Relaxed structures from a DFT study of these cases:
- Zn on In's site with added H near the interface of amorphous HfO2 on amorphous In2O3
- Zn on In's site near the interface of amorphous HfO2 on amorphous In2O3

They can include metastable forms and reference structures, such as a clean host or a free molecule. Learned potentials proposed many of the starting structures, and made any amorphous part.

A periodic cell (HHf40In51O158Zn, charge +3, net moment 1 μB), relaxed in r2SCAN:
251
Lattice="11 0 0 0 11 0 0 0 26.2338" pbc="T T T"
O 10.881 9.465 0.023
Hf 7.716 8.128 0.215
Hf 5.552 5.479 0.321
O 9.522 7.157 0.312
O 5.842 9.471 0.257
O 10.97 4.53 0.45
In 1.829 5.608 0.519
In 9.793 0.186 0.612
O 1.078 0.774 0.551
O 3.862 6.442 0.573
O 7.727 0.855 0.718
O 2.707 3.631 0.981
O 2.713 9.559 1.191
In 0.753 2.789 1.261
In 5.754 0.338 1.386
In 4.372 8.296 1.419
O 3.793 1.233 1.583
O 6.463 7.213 1.651
O 8.635 9.354 1.682
O 9.899 1.94 1.854
In 10.65 8.374 1.915
In 7.942 2.874 2.02
O 5.574 4.6 2.095
O 1.469 7.217 2.099
In 2.137 0.151 2.461
O 6.12 2.016 2.627
In 4.194 3.047 2.686
O 8.271 4.764 2.942
O 1.086 5.077 2.858
O 0.205 10.211 3.072
O 1.39 2.041 3.211
O 5.613 10.172 3.236
In 6.527 5.929 3.42
O 4.254 7.546 3.423
In 7.463 9.176 3.359
In 10.132 5.395 3.568
O 10.037 7.51 3.761
In 10.309 1.455 3.878
In 2.455 6.483 3.872
O 8.276 2.044 4.086
O 3.509 4.508 4.164
O 7.168 7.554 4.518
O 2.667 10.593 4.505
In 6.356 0.973 4.556
O 4.358 1.997 4.636
O 10.478 3.494 4.628
In 1.591 3.649 4.632
In 4.241 9.093 4.88
O 7.892 10.455 4.933
In 0.789 9.623 5.05
O 2.247 8.087 5.326
O 6.43 4.99 5.369
In 8.317 3.598 5.513
O 9.241 5.512 5.643
O 1.322 5.604 5.589
O 10.705 0.514 5.672
In 8.966 7.546 5.677
In 4.807 3.712 5.806
In 3.201 0.891 6.137
O 6.703 2.396 6.211
O 5.085 10.696 6.191
O 1.829 2.585 6.414
O 10.369 8.929 6.49
O 4.622 7.923 6.677
In 8.983 10.596 6.66
In 10.77 4.999 6.998
In 6.055 6.356 7.026
In 2.65 6.747 7.026
O 4.213 5.214 7.23
O 7.547 7.91 7.186
O 4.213 2.352 7.448
O 9.638 3.165 7.392
In 0.328 1.617 7.507
O 1.876 10.897 7.6
In 6.013 1.383 7.867
In 5.698 9.372 7.918
O 1.566 5.052 8.148
O 7.412 10.792 8.086
O 10.075 6.526 8.284
O 10.136 0.143 8.379
In 2.953 3.615 8.512
O 7.274 5.235 8.555
In 0.381 9.276 8.562
O 1.781 7.713 8.665
O 4.696 0.029 9.05
In 8.229 7.246 9.091
O 1.485 2.182 9.338
In 8.674 3.547 9.323
O 5.978 7.859 9.288
In 2.638 0.363 9.599
O 6.61 2.472 9.57
In 0.65 6.071 9.708
O 9.564 8.906 9.684
O 10.415 4.388 10.012
In 8.691 10.886 9.985
In 6.009 4.591 10.104
H 3.191 7.444 10.138
O 4.037 4.159 10.163
O 1.316 10.005 10.432
O 9.327 1.86 10.622
In 5.482 1.053 10.845
O 6.746 10.331 10.872
In 0.35 2.869 11.07
O 3.398 7.43 11.093
O 7.916 7.334 11.183
Zn 5.766 7.937 11.196
O 7.769 4.285 11.3
O 3.519 1.183 11.364
O 0.424 7.154 11.445
O 1.656 4.73 11.516
O 5.642 5.962 11.669
In 9.661 8.281 11.793
In 1.87 8.664 11.905
In 3.647 5.324 11.958
O 9.02 10.287 12.074
O 6.768 1.135 12.449
In 8.307 2.626 12.428
O 0.917 1.568 12.742
In 7.577 5.911 12.692
O 10.227 3.669 12.875
In 0.193 5.499 12.9
O 5.76 8.644 13.044
In 2.979 2.25 13.1
O 4.484 3.64 13.103
In 7.169 10.173 13.229
O 0.172 9.027 13.301
O 9.457 6.763 13.386
In 10.464 10.976 13.36
O 3.037 9.025 13.561
O 9.261 1.559 14.017
O 3.901 6.072 14.068
O 7.189 3.389 14.17
O 1.617 3.893 14.188
O 6.641 5.968 14.536
O 3.672 0.98 14.595
Hf 0.111 2.648 14.598
Hf 4.51 8.033 14.615
O 0.761 6.408 14.714
O 8.692 9.23 14.654
Hf 5.405 4.239 14.808
In 2.234 10.439 14.838
O 6.904 0.308 15.121
Hf 10.322 7.887 15.07
O 0.511 0.55 15.153
Hf 2.415 5.477 15.495
Hf 7.954 2.161 15.631
O 9.669 3.593 15.667
O 6.114 8.375 15.765
O 1.038 8.851 15.779
O 3.598 3.837 15.906
O 3.8 9.73 16.094
Hf 4.93 0.596 16.201
O 9.164 6.439 16.195
O 3.281 7.195 16.239
O 5.904 2.557 16.262
Hf 7.106 6.799 16.418
Hf 8.084 10.042 16.464
O 9.19 0.752 16.582
O 0.925 2.485 16.591
O 5.695 5.309 16.701
O 10.034 9.091 16.858
Hf 9.375 4.707 17.306
Hf 0.135 0.839 17.426
O 1.786 5.06 17.369
Hf 2.343 8.539 17.402
O 8.043 3.18 17.496
O 6.287 10.695 17.464
O 3.658 1.137 17.62
Hf 2.601 3.133 17.654
O 7.801 8.349 17.664
O 1.454 10.381 17.903
Hf 6.258 3.961 18.021
O 0.755 7.47 18.14
O 7.649 5.598 18.244
O 4.425 3.403 18.562
O 10.636 4.462 18.777
O 8.576 10.295 18.802
O 1.519 1.68 18.95
Hf 10.081 8.582 18.924
O 10.089 1.577 19.033
Hf 6.627 9.645 19.116
O 3.211 9.044 19.179
Hf 2.954 0.151 19.391
Hf 1.254 5.818 19.363
O 5.871 7.823 19.365
O 2.163 3.893 19.639
O 3.185 6.286 19.581
O 9.047 7.226 19.891
O 5.005 10.688 19.904
Hf 0.255 2.938 20.141
O 6.148 4.451 20.093
Hf 7.155 6.38 20.23
O 10.556 9.931 20.315
Hf 8.975 0.567 20.425
Hf 4.12 3.643 20.535
Hf 4.061 7.681 20.529
O 7.236 1.77 20.587
O 0.47 7.462 20.607
O 3.696 1.674 20.777
O 7.237 10.207 21.041
O 0.316 4.915 21.178
O 1.976 10.719 21.214
O 9.612 2.465 21.344
O 8.47 5.112 21.27
Hf 5.662 0.744 21.535
O 5.5 6.653 21.52
Hf 7.486 3.463 21.822
Hf 0.885 9.091 21.782
Hf 9.916 6.52 21.852
O 1.125 2.458 21.985
O 3.229 4.701 21.991
O 7.835 7.549 22.014
O 5.404 2.821 22.149
O 2.796 8.039 22.057
O 9.33 0.109 22.381
O 10.034 8.507 22.668
O 4.28 10.902 22.729
Hf 2.501 1.041 22.821
Hf 8.071 9.535 22.888
Hf 1.346 4.426 23.011
O 6.49 4.764 23.184
O 0.681 6.448 23.192
Hf 10.261 1.756 23.279
Hf 6.509 6.78 23.398
O 6.806 0.294 23.499
O 8.247 2.77 23.512
Hf 4.478 4.362 23.613
O 6.179 8.809 23.635
O 0.834 0.548 23.788
O 3.035 2.787 23.816
O 9.247 6.248 23.92
O 1.181 8.993 23.863
O 10.804 3.62 24.021
O 4.587 6.398 24.003
Hf 2.646 7.277 24.029
O 2.51 5.194 24.522
Hf 5.046 10.279 24.53
Hf 10.484 7.838 24.711
O 8.593 8.992 24.813
O 3.151 0.384 24.88
O 9.386 1.101 25.014
O 3.548 8.874 24.953
Hf 7.452 1.744 25.081
In 9.411 4.681 25.309
O 6.906 6.533 25.438
O 4.993 3.865 25.517
O 5.502 1.11 25.562
O 1.284 7.311 25.635
Hf 1.806 10.044 25.582
In 3.589 2.207 25.862
O 7.849 3.561 26.171

A periodic cell (HHf40In51O158Zn, charge +4), relaxed in r2SCAN:
251
Lattice="11 0 0 0 11 0 0 0 26.2338" pbc="T T T"
O 10.883 9.46 0.011
Hf 7.708 8.114 0.222
Hf 5.595 5.455 0.325
O 9.514 7.146 0.297
O 5.833 9.46 0.265
O 1.075 0.781 0.549
O 10.958 4.527 0.476
In 1.842 5.574 0.49
O 3.885 6.402 0.536
In 9.781 0.176 0.622
O 7.723 0.856 0.726
O 2.703 3.619 0.989
O 2.702 9.572 1.173
In 0.746 2.79 1.287
In 4.336 8.269 1.35
In 5.757 0.327 1.4
O 3.804 1.237 1.595
O 6.481 7.166 1.627
O 8.659 9.351 1.671
O 9.892 1.929 1.872
In 10.701 8.345 1.889
In 7.939 2.878 2.028
O 1.464 7.127 2.036
O 5.594 4.581 2.105
In 2.144 0.149 2.458
O 6.139 1.996 2.653
In 4.219 3.042 2.699
O 1.065 4.972 2.917
O 8.249 4.75 2.99
O 0.228 10.187 3.058
O 1.389 2.016 3.221
O 5.652 10.188 3.269
In 6.494 5.947 3.439
O 4.27 7.531 3.361
In 7.51 9.211 3.36
In 10.118 5.388 3.554
O 10.069 7.499 3.74
In 2.451 6.482 3.815
In 10.311 1.448 3.891
O 8.286 2.061 4.115
O 3.535 4.515 4.158
O 7.195 7.577 4.489
O 2.711 10.598 4.497
In 6.381 0.977 4.599
In 1.617 3.645 4.617
O 4.395 2.016 4.661
O 10.492 3.486 4.651
In 4.273 9.086 4.816
In 0.824 9.626 5.03
O 7.936 10.463 4.968
O 2.266 8.082 5.272
O 6.443 5.024 5.413
In 8.306 3.631 5.525
O 9.268 5.526 5.643
O 1.364 5.61 5.582
In 8.992 7.56 5.636
O 10.739 0.504 5.669
In 4.831 3.723 5.833
In 3.262 0.89 6.135
O 5.15 10.701 6.184
O 6.728 2.397 6.256
O 1.897 2.598 6.385
O 10.424 8.915 6.486
O 4.645 7.923 6.59
In 9.022 10.566 6.691
In 10.813 5.006 6.967
In 2.683 6.745 6.978
In 6.056 6.383 7.117
O 4.217 5.209 7.246
O 7.622 7.989 7.163
O 9.689 3.184 7.386
In 0.379 1.664 7.462
O 4.243 2.335 7.501
O 1.951 10.92 7.585
In 5.756 9.381 7.821
In 6.073 1.443 7.975
O 1.571 5.038 8.15
O 7.487 10.815 8.238
O 10.244 0.16 8.332
O 10.125 6.507 8.293
In 2.999 3.646 8.529
In 0.468 9.277 8.518
O 7.316 5.266 8.589
O 1.833 7.695 8.636
In 8.29 7.255 9.06
O 5.95 7.723 9.06
O 4.786 10.99 9.07
O 1.493 2.229 9.322
In 8.684 3.581 9.292
In 2.669 0.428 9.568
O 6.747 2.562 9.574
O 9.634 8.928 9.643
In 0.703 6.064 9.724
In 8.915 10.975 9.945
H 3.102 7.52 10.021
O 10.377 4.449 10.061
O 4.048 4.275 10.17
In 6.04 4.58 10.162
O 1.357 10.038 10.366
O 9.405 1.926 10.622
In 5.459 0.66 10.98
O 3.379 7.492 10.965
Zn 5.681 7.946 10.96
In 0.366 2.893 11.086
O 7.899 7.402 11.128
O 3.533 1.258 11.316
O 7.751 4.399 11.395
O 0.435 7.175 11.444
O 1.621 4.756 11.513
O 5.602 6.123 11.646
O 5.965 9.711 11.563
In 9.665 8.304 11.763
In 3.602 5.418 11.931
In 1.885 8.712 11.853
O 8.968 10.313 11.959
O 6.849 1.207 12.316
In 8.296 2.695 12.428
In 7.513 6.054 12.714
O 0.933 1.577 12.763
O 10.23 3.691 12.889
In 0.14 5.545 12.915
In 2.997 2.299 13.069
O 4.448 3.776 13.143
O 0.225 9.065 13.249
In 7.191 10.32 13.21
O 9.417 6.861 13.393
O 3.171 9.158 13.423
In 10.335 10.912 13.466
O 3.512 6.306 13.913
O 6.139 8.515 13.877
O 9.252 1.579 14.012
O 7.216 3.366 14.239
O 1.629 3.89 14.182
O 6.456 5.938 14.518
O 3.688 0.998 14.564
Hf 0.13 2.63 14.582
O 8.881 9.451 14.596
Hf 4.25 8.04 14.682
O 0.634 6.321 14.817
In 2.227 10.472 14.77
Hf 5.442 4.124 14.864
O 6.919 0.307 15.112
Hf 10.414 7.973 15.128
O 0.494 0.538 15.174
O 6.328 8.454 15.357
Hf 2.362 5.436 15.485
Hf 7.981 2.122 15.665
O 9.687 3.548 15.692
O 1.21 8.823 15.671
O 3.591 3.835 15.909
O 3.832 9.683 16.048
Hf 4.926 0.604 16.203
O 9.075 6.384 16.164
O 5.906 2.509 16.294
O 3.382 7.107 16.323
Hf 7.108 6.694 16.399
Hf 8.098 10.001 16.476
O 9.202 0.714 16.617
O 0.952 2.476 16.578
O 5.716 5.215 16.722
O 9.852 8.913 16.915
Hf 9.379 4.679 17.306
Hf 0.141 0.841 17.427
O 1.773 5.033 17.378
Hf 2.308 8.526 17.361
O 8.06 3.15 17.525
O 7.246 8.358 17.481
O 6.297 10.794 17.464
O 3.588 1.079 17.584
Hf 2.599 3.112 17.664
O 1.328 10.3 17.978
Hf 6.278 3.905 18.078
O 0.779 7.42 18.097
O 7.642 5.581 18.243
O 4.432 3.332 18.574
O 10.629 4.441 18.786
O 8.542 10.153 18.791
O 10.067 1.547 19.034
O 1.503 1.661 18.951
Hf 10.183 8.602 18.956
Hf 6.552 9.657 19.093
O 3.211 9.029 19.159
Hf 2.924 0.128 19.408
Hf 1.26 5.79 19.351
O 5.834 7.854 19.488
O 2.151 3.868 19.64
O 3.188 6.234 19.604
O 9.013 7.281 19.815
O 4.97 10.733 19.888
Hf 0.231 2.917 20.143
O 6.137 4.452 20.103
Hf 7.142 6.397 20.229
Hf 8.95 0.531 20.418
O 10.541 9.974 20.368
Hf 4.103 3.645 20.54
Hf 4.035 7.654 20.545
O 7.219 1.78 20.574
O 0.455 7.491 20.573
O 3.658 1.677 20.804
O 7.205 10.219 21.029
O 0.305 4.921 21.176
O 1.973 10.708 21.226
O 9.592 2.451 21.339
O 8.466 5.122 21.253
Hf 5.645 0.757 21.53
O 5.469 6.599 21.537
Hf 7.483 3.467 21.821
Hf 9.903 6.528 21.84
Hf 0.875 9.099 21.806
O 1.102 2.454 21.99
O 3.208 4.694 21.998
O 7.822 7.542 21.998
O 5.393 2.827 22.146
O 2.778 8.048 22.07
O 9.288 0.118 22.387
O 10.015 8.509 22.662
O 4.274 10.9 22.727
Hf 2.502 1.052 22.817
Hf 8.041 9.538 22.883
Hf 1.336 4.418 23.007
O 6.493 4.756 23.199
O 0.697 6.463 23.157
Hf 10.246 1.754 23.281
Hf 6.482 6.778 23.384
O 6.79 0.293 23.511
O 8.24 2.761 23.512
Hf 4.474 4.362 23.612
O 6.157 8.808 23.623
O 0.83 0.537 23.787
O 3.023 2.793 23.819
O 9.273 6.241 23.901
O 1.165 8.992 23.875
O 10.793 3.62 24.027
O 4.567 6.398 23.993
Hf 2.641 7.279 24.028
O 2.492 5.19 24.524
Hf 5.042 10.286 24.529
Hf 10.455 7.854 24.704
O 8.575 8.989 24.806
O 3.155 0.4 24.873
O 9.381 1.103 25.025
O 3.527 8.877 24.969
Hf 7.446 1.748 25.088
In 9.412 4.692 25.32
O 6.912 6.532 25.413
O 4.996 3.855 25.511
O 5.501 1.103 25.577
O 1.245 7.262 25.614
Hf 1.79 10.083 25.561
In 3.593 2.213 25.869
O 7.836 3.578 26.182

A periodic cell (HHf40In51O158Zn, charge +2), relaxed in r2SCAN:
251
Lattice="11 0 0 0 11 0 0 0 26.2338" pbc="T T T"
Hf 7.716 8.151 0.217
Hf 5.543 5.525 0.271
O 9.521 7.19 0.285
O 5.827 9.501 0.258
O 10.932 4.58 0.397
O 3.838 6.468 0.5
O 1.048 0.866 0.554
In 1.762 5.686 0.593
In 9.815 0.25 0.653
O 7.716 0.895 0.744
O 2.689 3.696 0.979
O 2.764 9.723 1.114
In 4.274 8.318 1.339
In 5.713 0.381 1.387
In 0.728 2.916 1.374
O 3.772 1.314 1.589
O 6.452 7.208 1.581
O 8.662 9.396 1.649
O 9.877 2.016 1.908
In 10.737 8.374 1.873
In 7.904 2.912 2.014
O 1.517 7.287 2.05
O 5.573 4.652 2.055
In 2.111 0.203 2.446
O 6.094 2.061 2.632
In 4.2 3.121 2.667
O 0.968 4.793 2.854
O 0.202 10.222 3.047
O 8.182 4.74 3.137
O 1.331 2.001 3.28
In 7.503 9.31 3.324
O 5.623 10.251 3.258
In 6.338 6.069 3.418
O 4.296 7.524 3.352
In 10.121 5.413 3.553
In 2.379 6.498 3.738
O 10.013 7.516 3.695
In 10.267 1.524 3.95
O 8.233 2.056 4.086
O 3.505 4.578 4.124
O 7.122 7.679 4.438
O 2.698 10.633 4.493
In 6.34 1.029 4.593
O 4.36 2.076 4.642
In 1.589 3.662 4.595
O 10.418 3.526 4.85
In 4.255 9.112 4.793
In 0.798 9.655 5.009
O 7.9 10.499 4.983
O 2.255 8.116 5.205
In 8.161 3.78 5.317
O 6.341 5.134 5.385
O 1.306 5.661 5.498
O 9.194 5.615 5.648
In 8.911 7.638 5.565
O 10.725 0.538 5.701
In 4.774 3.781 5.817
In 3.236 0.942 6.121
O 6.708 2.502 6.238
O 5.132 10.766 6.166
O 1.884 2.647 6.39
O 10.369 8.942 6.447
O 4.607 7.99 6.598
In 9.002 10.61 6.699
In 10.777 4.96 6.835
In 2.639 6.787 6.894
O 7.584 8.038 7.136
O 4.149 5.272 7.21
In 5.998 6.436 7.157
In 0.361 1.741 7.501
O 4.231 2.388 7.481
O 9.802 3.25 7.64
O 1.946 10.971 7.593
In 5.718 9.465 7.809
In 6.081 1.53 7.969
O 1.506 5.065 8.091
O 7.484 10.887 8.247
O 10.225 0.216 8.349
O 1.607 7.749 8.403
In 2.968 3.701 8.513
O 9.836 6.124 8.469
In 0.476 9.444 8.484
O 7.208 5.289 8.608
O 4.792 0.024 9.089
In 8.188 7.388 9.069
O 5.957 7.838 9.071
O 1.525 2.235 9.336
In 9.021 4.143 9.408
In 2.711 0.44 9.58
In 0.665 6.241 9.561
O 9.677 8.932 9.591
O 6.451 2.431 9.772
In 8.906 0.091 9.975
O 4.032 4.342 10.117
In 6.051 4.489 10.179
O 1.418 10.022 10.369
O 9.471 2.044 10.59
O 10.693 4.642 10.555
Zn 5.281 7.808 10.854
In 5.438 0.932 10.967
In 0.453 2.773 11.15
O 3.403 7.321 11.144
O 7.948 7.507 11.146
O 7.893 4.406 11.303
O 3.479 1.242 11.393
O 0.56 7.101 11.426
O 5.703 6.021 11.651
In 9.792 8.275 11.707
O 5.542 9.731 11.732
In 2.001 8.635 11.799
O 9.018 10.25 11.924
O 1.906 4.234 11.965
In 3.675 5.389 11.963
O 7.07 1.025 12.127
H 4.764 9.694 12.325
In 8.355 2.676 12.41
In 7.576 6.106 12.651
O 0.893 1.452 12.844
In 0.17 5.419 12.774
O 10.242 3.599 13.023
In 2.913 2.433 13.083
O 4.572 3.68 13.105
O 0.307 9.046 13.214
In 7.244 10.245 13.198
O 9.511 6.832 13.347
O 3.275 9.123 13.435
In 10.372 10.873 13.457
O 6.168 8.433 13.851
O 9.21 1.478 14.028
O 3.82 6.11 14.108
O 7.179 3.245 14.169
O 1.618 3.754 14.446
O 6.712 5.84 14.527
O 3.66 1.008 14.55
O 8.898 9.386 14.572
Hf 0.091 2.547 14.659
O 0.775 6.323 14.652
In 2.236 10.458 14.722
Hf 5.462 4.158 14.816
Hf 4.282 8 14.767
O 6.886 0.242 15.075
Hf 10.48 7.901 15.075
O 0.485 0.465 15.249
O 6.342 8.38 15.334
Hf 2.395 5.385 15.511
Hf 7.947 2.081 15.651
O 9.624 3.476 15.718
O 1.246 8.797 15.653
O 3.649 3.806 15.961
O 3.844 9.672 16.062
Hf 4.906 0.606 16.176
O 9.197 6.337 16.188
O 5.899 2.502 16.269
Hf 7.206 6.653 16.38
O 3.362 7.101 16.381
Hf 8.114 9.961 16.451
O 9.171 0.683 16.627
O 0.877 2.432 16.687
O 5.734 5.263 16.703
O 9.879 8.897 16.889
Hf 9.384 4.613 17.33
O 1.762 4.99 17.38
Hf 2.301 8.523 17.375
O 6.298 10.779 17.436
Hf 0.105 0.774 17.462
O 8.016 3.114 17.543
O 7.263 8.332 17.462
O 3.561 1.046 17.575
Hf 2.595 3.063 17.66
Hf 6.25 3.912 18.042
O 1.294 10.245 18.04
O 0.788 7.387 18.085
O 7.672 5.56 18.228
O 4.436 3.278 18.58
O 10.633 4.414 18.805
O 8.549 10.131 18.782
Hf 10.2 8.589 18.938
O 10.047 1.543 19.043
O 1.5 1.607 19
Hf 6.555 9.654 19.069
O 3.224 9.01 19.177
Hf 1.267 5.764 19.346
Hf 2.924 0.108 19.428
O 5.84 7.853 19.487
O 2.158 3.838 19.629
O 3.199 6.206 19.6
O 9.025 7.268 19.795
O 4.981 10.742 19.873
Hf 0.24 2.893 20.15
O 6.133 4.459 20.075
Hf 7.15 6.396 20.213
Hf 8.946 0.519 20.421
O 10.535 9.961 20.366
Hf 4.111 3.632 20.536
O 7.224 1.776 20.58
O 0.465 7.481 20.555
Hf 4.04 7.625 20.552
O 3.658 1.664 20.816
O 7.206 10.22 21.014
O 0.32 4.915 21.163
O 8.465 5.12 21.247
O 1.975 10.693 21.243
O 9.593 2.445 21.344
Hf 5.647 0.753 21.526
O 5.482 6.587 21.541
Hf 7.486 3.463 21.816
Hf 9.909 6.529 21.829
Hf 0.881 9.08 21.798
O 1.104 2.447 21.994
O 3.212 4.696 21.976
O 7.822 7.556 21.966
O 5.398 2.829 22.131
O 2.782 8.017 22.073
O 9.29 0.119 22.389
O 10.016 8.511 22.646
O 4.276 10.896 22.72
Hf 2.507 1.057 22.822
Hf 8.039 9.54 22.874
Hf 1.335 4.439 23.004
O 6.497 4.754 23.193
O 0.654 6.466 23.16
Hf 10.247 1.756 23.287
Hf 6.526 6.774 23.383
O 6.79 0.297 23.502
O 8.234 2.769 23.512
Hf 4.466 4.385 23.604
O 6.158 8.807 23.613
O 0.833 0.556 23.808
O 3.017 2.813 23.807
O 9.215 6.263 23.873
O 1.169 9.01 23.856
O 10.774 3.634 23.986
O 4.607 6.405 24.033
Hf 2.64 7.288 24.055
O 2.505 5.215 24.486
Hf 5.042 10.294 24.532
Hf 10.464 7.862 24.694
O 8.57 8.999 24.785
O 3.159 0.434 24.854
O 9.373 1.111 25.028
O 3.529 8.904 24.952
Hf 7.441 1.756 25.094
In 9.385 4.698 25.266
O 6.937 6.545 25.409
O 4.983 3.876 25.502
Hf 1.775 10.13 25.548
O 5.491 1.129 25.565
O 1.245 7.312 25.6
In 3.547 2.257 25.867
O 7.835 3.587 26.169
O 10.877 9.515 26.228

A periodic cell (HHf40In51O158Zn), relaxed in r2SCAN:
251
Lattice="11 0 0 0 11 0 0 0 26.2338" pbc="T T T"
O 10.882 9.507 0.002
Hf 7.714 8.16 0.204
O 5.841 9.493 0.235
Hf 5.546 5.521 0.316
O 9.521 7.163 0.252
O 10.988 4.596 0.399
O 3.868 6.497 0.529
In 9.839 0.253 0.621
O 1.069 0.853 0.556
In 1.794 5.729 0.599
O 7.734 0.884 0.732
O 2.719 3.706 0.983
O 2.8 9.7 1.105
In 5.731 0.369 1.374
In 0.763 2.932 1.404
In 4.332 8.328 1.438
O 3.782 1.298 1.581
O 6.477 7.228 1.635
O 8.666 9.352 1.654
O 9.904 2.007 1.874
In 10.716 8.353 1.898
In 7.93 2.897 2.03
O 5.568 4.643 2.091
O 1.506 7.287 2.089
In 2.126 0.173 2.443
O 6.1 2.048 2.618
In 4.185 3.097 2.687
O 1.015 4.787 2.88
O 8.251 4.766 2.993
O 0.196 10.215 3.056
O 5.619 10.18 3.195
O 1.372 1.979 3.276
In 7.485 9.198 3.323
In 6.49 5.965 3.446
O 4.256 7.522 3.411
In 10.148 5.362 3.599
O 10.025 7.483 3.739
In 2.357 6.469 3.795
In 10.282 1.446 3.901
O 8.245 2.032 4.071
O 3.496 4.536 4.168
In 6.336 0.972 4.547
O 7.159 7.599 4.497
O 2.677 10.577 4.488
O 4.345 2.022 4.63
O 10.427 3.442 4.736
In 1.569 3.63 4.651
In 4.237 9.065 4.87
O 7.909 10.471 4.899
In 0.791 9.609 5.027
O 2.239 8.069 5.288
O 6.412 5.034 5.407
In 8.299 3.601 5.505
O 1.271 5.609 5.56
O 10.713 0.491 5.68
O 9.23 5.507 5.653
In 8.951 7.536 5.656
In 4.798 3.736 5.805
In 3.204 0.887 6.12
O 5.096 10.703 6.144
O 6.687 2.408 6.197
O 1.834 2.574 6.427
O 10.366 8.913 6.458
In 8.988 10.566 6.642
O 4.611 7.933 6.664
In 10.755 4.969 7.008
In 2.626 6.75 6.996
O 4.176 5.208 7.236
In 6.02 6.356 7.158
O 7.578 7.914 7.184
O 4.214 2.35 7.448
O 9.64 3.126 7.407
In 0.331 1.607 7.52
O 1.883 10.905 7.595
In 6.007 1.37 7.845
In 5.73 9.331 7.926
O 7.404 10.775 8.034
O 1.568 5.042 8.13
O 10.059 6.488 8.287
O 10.124 0.128 8.377
In 2.967 3.624 8.526
O 7.283 5.156 8.579
O 1.693 7.718 8.573
In 0.377 9.299 8.565
O 4.717 10.968 8.991
In 8.245 7.207 9.105
O 5.961 7.636 9.133
In 8.7 3.519 9.32
O 1.519 2.167 9.354
In 2.677 0.342 9.587
O 6.643 2.404 9.564
In 0.681 6.099 9.691
O 9.581 8.879 9.678
O 10.455 4.386 9.96
In 8.646 10.839 9.971
O 4.043 4.144 10.189
In 6.032 4.488 10.156
O 1.356 9.994 10.442
O 9.352 1.841 10.621
In 5.626 0.858 10.829
O 6.793 10.131 10.834
Zn 5.581 7.74 11.036
In 0.363 2.908 11.066
O 7.93 7.334 11.194
O 3.636 1.064 11.342
O 7.842 4.283 11.274
O 3.574 7.408 11.265
O 0.462 7.161 11.444
O 1.661 4.728 11.536
O 5.721 5.866 11.734
In 9.696 8.289 11.796
In 2.013 8.592 11.84
In 3.643 5.408 11.949
O 9.118 10.326 12.038
In 8.298 2.625 12.418
O 6.7 1.286 12.525
O 0.994 1.627 12.728
In 7.662 5.894 12.701
H 4.874 9.327 12.774
O 10.235 3.692 12.865
In 0.224 5.526 12.94
In 3.075 2.197 13.001
O 4.421 3.707 13.128
O 5.669 8.852 13.084
In 7.257 10.337 13.118
In 10.561 0.037 13.279
O 0.239 9.068 13.293
O 9.51 6.809 13.404
O 3.156 9.094 13.547
O 9.278 1.577 13.998
O 7.207 3.529 14.176
O 1.571 3.981 14.248
O 3.962 6.091 14.206
O 6.702 6.062 14.539
O 3.661 0.991 14.586
Hf 0.122 2.681 14.599
O 8.693 9.287 14.62
O 0.786 6.474 14.735
Hf 5.392 4.35 14.788
In 2.237 10.434 14.836
Hf 4.438 8.071 14.851
O 6.894 0.373 15.111
O 0.513 0.573 15.127
Hf 10.436 8.049 15.091
Hf 2.403 5.497 15.526
Hf 7.935 2.225 15.589
O 9.682 3.653 15.646
O 1.204 8.841 15.728
O 6.163 8.427 15.767
O 3.586 3.865 15.939
O 3.835 9.753 16.116
Hf 4.928 0.658 16.184
O 5.893 2.614 16.247
O 9.229 6.539 16.248
Hf 7.167 6.844 16.41
O 3.32 7.191 16.382
Hf 8.067 10.087 16.427
O 9.134 0.84 16.571
O 0.886 2.474 16.605
O 5.707 5.379 16.683
O 10.019 9.359 16.845
Hf 9.396 4.753 17.285
Hf 0.078 0.798 17.39
O 1.718 5.075 17.377
Hf 2.23 8.545 17.423
O 6.242 10.721 17.44
O 8.032 3.248 17.458
O 3.648 1.187 17.612
Hf 2.568 3.144 17.652
O 7.8 8.391 17.716
O 1.489 10.434 17.886
Hf 6.239 4.008 17.989
O 0.631 7.504 18.148
O 7.647 5.638 18.225
O 4.402 3.457 18.553
O 10.598 4.466 18.796
Hf 9.884 8.643 18.777
O 8.48 10.388 18.795
O 10.075 1.573 19.029
O 1.494 1.695 18.952
Hf 6.566 9.691 19.097
O 3.158 9.069 19.218
Hf 2.92 0.177 19.373
Hf 1.198 5.84 19.382
O 5.833 7.858 19.371
O 2.132 3.913 19.64
O 3.137 6.303 19.559
O 9.058 7.206 19.878
O 4.97 10.75 19.883
Hf 0.238 2.941 20.133
O 6.14 4.48 20.069
Hf 7.145 6.413 20.203
O 10.495 9.892 20.227
Hf 8.942 0.6 20.415
Hf 4.097 3.677 20.524
Hf 4.028 7.683 20.517
O 7.21 1.802 20.578
O 0.523 7.409 20.676
O 3.663 1.713 20.779
O 7.189 10.242 21.037
O 0.286 4.913 21.189
O 1.923 10.763 21.205
O 9.583 2.489 21.332
O 8.432 5.141 21.275
Hf 5.63 0.78 21.525
O 5.486 6.655 21.507
Hf 0.848 9.104 21.723
Hf 7.457 3.491 21.817
Hf 9.901 6.538 21.835
O 1.091 2.474 21.991
O 3.202 4.732 21.976
O 7.807 7.599 21.974
O 5.38 2.855 22.134
O 2.791 8.065 22.053
O 9.335 0.121 22.358
O 10.016 8.529 22.631
O 4.26 10.926 22.713
Hf 2.477 1.068 22.816
Hf 8.048 9.562 22.868
Hf 1.321 4.45 23.026
O 6.47 4.781 23.19
O 0.63 6.452 23.231
Hf 10.237 1.786 23.276
Hf 6.516 6.799 23.377
O 6.789 0.319 23.494
O 8.214 2.767 23.495
Hf 4.447 4.409 23.612
O 6.166 8.83 23.623
O 0.82 0.597 23.817
O 2.999 2.83 23.808
O 1.16 9.038 23.814
O 9.182 6.289 23.88
O 10.753 3.656 24.002
O 4.587 6.439 23.985
Hf 2.636 7.316 24.016
O 2.511 5.237 24.498
Hf 5.04 10.308 24.524
Hf 10.477 7.877 24.679
O 8.584 9.02 24.786
O 3.149 0.438 24.855
O 3.533 8.924 24.902
O 9.367 1.113 25.005
Hf 7.444 1.775 25.094
In 9.403 4.765 25.32
O 6.899 6.561 25.422
O 4.982 3.9 25.508
O 5.494 1.143 25.562
O 1.285 7.384 25.608
Hf 1.792 10.098 25.551
In 3.546 2.256 25.869
O 7.857 3.592 26.166
